Simulation summary

[PBEsol ΔSCF on r2SCAN+rVV10 geometries] clean RuAl(110) surface, surface Ru atom (bonded to 6 Al and 4 Ru, and to 2 C of the adsorbate; 0.2 Å above the adsorbate-free surface's top heavy atom; one of 3 alike) beside intact adsorbed (benzene)(1,3-cyclohexadiene)ruthenium, surface concentration Γ = 1.00 nm⁻² (remark: its lab check passed, but had no case like this; partly dissociated, with a bond stretched by over 18%; at best metastable, as a reacted form is lower): E_B(Ru 3d5/2) − E_B(substrate Ru 3d5/2) = 0.31 eV